First-principles data

[GGA-PBEsol] V8Cr [I4/mmm], (100)-oriented surface, 13.3 Å film: electronic DOS in a window of about ±0.2 eV centered on the Fermi energy = 1.260 states/eV per atom
[HSE] SrCo2Ga2 [P4/nmm], (100)-oriented surface, 4.2 Å film: magnetization M = 0.6 μB per atom